Calculated properties

DFT-PBEsol run on Hf2SnC MAX phase (P63/mmc) finished: elastic stiffness c33 = 257 GPa, elastic stiffness c44 = 105 GPa, elastic stiffness c66 = 97.2 GPa
hybrid DFT (HSE06) run on alpha-elemental tin finished: elastic stiffness c33 = 69.5 GPa, elastic stiffness c44 = 34.1 GPa, elastic stiffness c66 = 34.1 GPa [observed: C44 36.2 GPa (gray tin)]
hybrid DFT (HSE06) run on La2Zr2O7 (Fd-3m) finished: elastic stiffness c33 = 288 GPa, elastic stiffness c44 = 95.1 GPa, elastic stiffness c66 = 95.1 GPa
vdW-DF2 run on CoCO3 (cobaltous carbonate) (R-3c) finished: elastic stiffness c33 = 137 GPa, elastic stiffness c44 = 41.8 GPa, elastic stiffness c66 = 54.7 GPa
vdW-DF3-opt2 run on cubic perovskite barium zirconium oxide finished: elastic stiffness c33 = 317 GPa, elastic stiffness c44 = 86.8 GPa, elastic stiffness c66 = 86.8 GPa
optB86b-vdW run on AlNb4C3 MAX phase finished: elastic stiffness c33 = 351 GPa, elastic stiffness c44 = 164 GPa, elastic stiffness c66 = 152 GPa
r2SCAN+D4 run on AlB2-type magnesium diboride (P6/mmm) finished: elastic stiffness c33 = 286 GPa, elastic stiffness c44 = 78.9 GPa, elastic stiffness c66 = 202 GPa
optB88-vdW run on NiCr2O4 (nickel(II) chromite) (Fd-3m) finished: elastic stiffness c33 = 200 GPa, elastic stiffness c44 = 60.8 GPa, elastic stiffness c66 = 60.8 GPa [observed: C44 83.5 GPa (spinel)]